| Crystal | Symmetry | Case | Method | Remark | Result |
|---|---|---|---|---|---|
| Mg4Bi2AsPO12 | Amm2 | at 6 GPa | PET-OMAD-S (machine-learned potential) | - | volume per atom 12.0 Å3/atom |
| HfMoS3Te | P3m1 | - | r2SCAN+rVV10 | without LO-TO splitting | highest optical phonon frequency at Γ 391 cm^-1 |
| LiAuF₄ | I4/mcm, tetragonal | - | SevenNet-l3i5 (machine-learned potential) | - | formation energy per atom -1.72 eV/atom |
| Hf₃TiO₈ | P4̄3m, cubic | - | r2SCAN | - | Hill-averaged Poisson ratio 0.398; aggregate compressional wave velocity VP 5.868 km s⁻¹; transverse sound velocity vt of the polycrystalline aggregate 2.419 km s⁻¹; Debye temperature from elastic constants 371.0 K |